First-principles data

r²SCAN predicts that TiMo3N4 in Pm-3m has a solar absorptance of a flat surface of 26 %, a daylight transmittance at a film thickness of 10 nm of 24 %, a localized surface plasmon resonance quality factor −ε_1/ε_2 at 633 nm of 1.13, a reflectance at 633 nm of 77 %, an average interband ε_2 from 800 to 2500 nm of 53.5 and a volume-normalized absorption cross-section of a small spherical particle in water, averaged over λ = 700–1350 nm of 2.49 μm² per μm³.
r²SCAN predicts that MnIr2 in I4/mmm has a solar absorptance of a flat surface of 31 %, a daylight transmittance at a film thickness of 10 nm of 9 %, a localized surface plasmon resonance quality factor −ε_1/ε_2 at 633 nm of 0.01, a reflectance at 633 nm of 66 %, an average interband ε_2 from 800 to 2500 nm of 64.2 and a volume-normalized absorption cross-section of a small spherical particle in water, averaged over λ = 700–1350 nm of 2.9 μm² per μm³.
r²SCAN predicts that ZrMnPt6 in Fm-3m has a solar absorptance of a flat surface of 40 %, a daylight transmittance at a film thickness of 10 nm of 12 %, a localized surface plasmon resonance quality factor −ε_1/ε_2 at 633 nm of 0.00, a reflectance at 633 nm of 58 %, an average interband ε_2 from 800 to 2500 nm of 34.7 and a volume-normalized absorption cross-section of a small spherical particle in water, averaged over λ = 700–1350 nm of 4.4 μm² per μm³.
r²SCAN gives PdCrO2 delafossite a solar absorptance of a flat surface of 62 %, a daylight transmittance at a film thickness of 10 nm of 57 %, a localized surface plasmon resonance quality factor −ε_1/ε_2 at 633 nm of 0.00, a reflectance at 633 nm of 24 %, an average interband ε_2 from 800 to 2500 nm of 4.7 and a volume-normalized absorption cross-section of a small spherical particle in water, averaged over λ = 700–1350 nm of 13.0 μm² per μm³.
r²SCAN predicts that α-Ti2O3 (wavelength: 1240, thickness: 10) has a solar absorptance of a flat surface of 48 %, a daylight transmittance at a film thickness of 10 nm of 53 %, a width of the spectral range with hyperbolic behavior of 0.49 eV and a reflectance contrast between polarisations at 1240 nm of 8 points.
r²SCAN predicts that Co2ZnSi in Fm-3m has a solar absorptance of a flat surface of 47 %, a daylight transmittance at a film thickness of 200 nm of 0.00 %, a localized surface plasmon resonance quality factor −ε_1/ε_2 at 555 nm of 0.00 and a reflectance at 555 nm of 49 %.
r²SCAN gives YCoGa2 in Cmmm a solar absorptance of a flat surface of 42 %, a daylight transmittance at a film thickness of 10 nm of 33 %, a localized surface plasmon resonance quality factor −ε_1/ε_2 at 633 nm of 0.37 and a reflectance at 633 nm of 60 %.
r²SCAN gives hexagonal TaB2 a solar absorptance of a flat surface of 22 %, a daylight transmittance at a film thickness of 10 nm of 22.2 %, a localized surface plasmon resonance quality factor −ε_1/ε_2 at 555 nm of 0.76, a reflectance at 555 nm of 68 % and a reflectance contrast between polarisations at 555 nm of 5 points.
r2SCAN+rVV10 predicts that Sc2CoCuSn2 in P3m1 has a solar absorptance of a flat surface of 51 %, a daylight transmittance at a film thickness of 10 nm of 26 %, a localized surface plasmon resonance quality factor −ε_1/ε_2 at 633 nm of 0.00, a reflectance at 633 nm of 48 % and a CIELAB a* − b* of -2.5.
r2SCAN+rVV10 predicts that TaV4Sb4 in I4/m has a solar absorptance of a flat surface of 48 %, a daylight transmittance at a film thickness of 10 nm of 23 %, a localized surface plasmon resonance quality factor −ε_1/ε_2 at 633 nm of 0.00 and a reflectance at 633 nm of 51 %.
r²SCAN gives η-W6Fe6C a solar absorptance of a flat surface of 37 %, a daylight transmittance at a film thickness of 200 nm of 0.00 %, a localized surface plasmon resonance quality factor −ε_1/ε_2 at 555 nm of 0.03, a reflectance at 555 nm of 58 % and a reflectance contrast between polarisations at 555 nm of 0 points.
r2SCAN+D4 gives TiSe5 in Cmcm a solar absorptance of a flat surface of 55 %, a localized surface plasmon resonance quality factor −ε_1/ε_2 at 633 nm of 0.14, a reflectance at 633 nm of 52 % and a reflectance contrast between polarisations at 633 nm of 37 points.